DFT results

Crystal & Symmetry & System & Method & Remark & Result & experimental value \\
\hline
Al4Sb3P & P-43m & - & DFT (r2SCAN) & - & electron effective mass 0.21 m0 & - \\
MgZnSe2 & R-3m & Al_Zn, 1 out of 7 & DFT-PBE & - & unit-cell parameter a 3.852 Å; unit-cell edge length c 18.89 Å; average nearest-neighbor distance at the 6-coordinate dopant site 2.626 Å; relative change in volume per atom 0.250 % & - \\
Zn3CdSn2O8 & Pm & - & DFT-PBEsol & - & average distance d_avg from Cd to the 6 nearest atoms 2.400 Å; average distance d_avg from Zn to the 6 nearest atoms 2.300 Å & - \\
D023 hafnium trialuminide & - & Ta_Hf, 1 out of 10 & DFT-PBE & doubtful: it includes the strain energy of another functional's geometry & ΔE_sub 0.71 eV & - \\
HfZr3NbN5 & Imm2 & - & DFT (LDA) & - & theoretical band-gap energy 0.00 eV & - \\
GeSi2N4 (010) surface & P2_1/m & film thickness 4.4 Å & DFT (r2SCAN) & - & EA 5.21 eV & - \\
Ni2InSb & Pmn2_1 & - & RPBE & - & theoretical band-gap energy 0.00 eV & - \\
CoNi3Si8 & Pm-3m & - & DFT-PBEsol & - & N(E) within ~0.4 eV of EF 0.189 states/eV per atom & - \\
Hf3TiC4 & Cmmm & - & DFT-PBE & - & formation enthalpy -0.92 eV/atom & - \\
GeSi2 (001) surface & C2/c & 6.5-Å-thick slab passivated with hydrogen & BLYP & doubtful: it includes the strain energy of another functional's geometry & surface energy referenced to the bulk and molecular H2 0.048 J m⁻² & - \\
fluorite-type SrCl2 & Fm-3m & (111) surface, 16.0 Å film & DFT-PBEsol & doubtful & minimum nearest-neighbour distance 2.974 Å & - \\
NiSnSb2 (11-20) surface & R3m & film thickness 6.3 Å & DFT-PBEsol & - & E_vac − EF 4.45 eV & - \\
MgPb2SSe2 & P-3m1 & neutral H_i, 24-site supercell, all Δμ = 0 relative to the elemental phases & PET-OMAD-S (machine-learned potential) & - & defect formation enthalpy ΔHf 1.06 eV & - \\
Pt8SiGe3 & I4/mmm & - & DFT-PBE & doubtful: it includes the strain energy of another functional's geometry & formation enthalpy -0.35 eV/atom & - \\
Mo3S4Te2 & - & neutral Vac_S (site 1 of 4) in a sheet, 27-site supercell, all Δμ = 0 relative to the elemental phases & SevenNet-l3i5 (machine-learned potential) & - & defect formation enthalpy ΔHf 2.00 eV & - \\
Cd2TiSnO6 & R3 & - & SevenNet-l3i5 (machine-learned potential) & - & formation enthalpy -1.82 eV/atom & - \\
CuZnSe2 & R3m & Ga_Cu, 1 out of 7 & MACE-MPA-0 (machine-learned potential) & - & ΔE_sub -1.62 eV & - \\
Pb2ZrTiO6 (PZT 50/50) & Pmm2 & F_O (next to 2 Ti), 1 out of 24 & DFT-PBEsol & - & ΔE_sub 0.15 eV & - \\
Al4Sb3As & P-43m & - & DFT-PBEsol & - & polycrystalline longitudinal sound velocity 4.897 km s⁻¹; transverse acoustic velocity vT in polycrystalline form 2.738 km s⁻¹; θD from the mean sound velocity 300.1 K & - \\
MoW3Te8 & Pm & As_Te (site 1 of 8), 12.5% As doping & PBE+D3(BJ) & - & N(E) within ~0.4 eV of EF 0.335 states/eV per atom & - \\
InGa3AlPAs4 & Cm & - & vdW-DF & - & hole eff. mass (directional harmonic avg.) 0.321 m0 & - \\
β-molybdenum disilicide & - & - & B3LYP & - & theoretical largest spacing between adjacent energy levels near the Fermi level 1.030 eV; theoretical HOMO-LUMO gap 1.030 eV & - \\
AuAg (10-11) surface & R-3m & film thickness 5.0 Å & DFT-PBEsol & - & N(E) within ~0.2 eV of EF 0.280 states/eV per atom & - \\
HfZrO4 (HZO) & Pc & - & DFT-PBE & doubtful: it includes the strain energy of another functional's geometry & formation enthalpy -3.43 eV/atom & - \\
In2Sb2Se3Te3 & Cm & free-standing 2D crystal, 2-layer-thick film & PBE+D3(BJ) & - & E_vac − EF 5.16 eV & - \\
HfTiNb2Ge8 & C222 & - & PET-OMat-S (machine-learned potential) & - & Voigt–Reuss–Hill shear modulus 82.78 GPa; Young's modulus (Voigt–Reuss–Hill average) 203.8 GPa; max. Γ phonon freq. (computed cell) 283.1 cm^-1; mixing enthalpy with respect to F222 TiNbGe4 and F222 HfNbGe4 -0.179 meV per atom; Voigt-Reuss-Hill Poisson ratio ν_VRH 0.231; polycrystalline longitudinal sound velocity 5.375 km s⁻¹ & - \\
α-quartz silica & P3_121 & neutral Vac_Si, cell size N_atoms = 27 & DFT-PBEsol & - & avg. 1NN radial relaxation around the defect (+ outward, − inward) -0.147 Å; max. displacement of host atoms 0.540 Å & - \\
SiS2 & P42/nmc & sheet, 2 layers & PBE+D3(BJ) & - & EA 3.91 eV & - \\
HfO2 (hafnium oxide) & P-3m1 & free-standing 2D crystal, thickness 1 layer & DFT (LDA) & - & EA 3.35 eV & HfO2 (phase not stated): electron affinity 2.5 eV \\
beta-Si3N4 & P63/m & (0001) surface, 5.8 Å film & DFT (LDA) & - & valence band maximum below the vacuum level 6.47 eV & - \\
tetragonal lithium indium oxide (110) surface & - & film thickness 9.2 Å & WC & doubtful: it includes the strain energy of another functional's geometry & surface energy σ 1.46 J m⁻² & - \\
Ba3Zr2O7 & I4/mmm & neutral O vacancy (site 2 of 3), 24-atom cell & DFT (r2SCAN) & - & largest local magnetic moment (spin contribution) 0.000 Bohr magnetons & - \\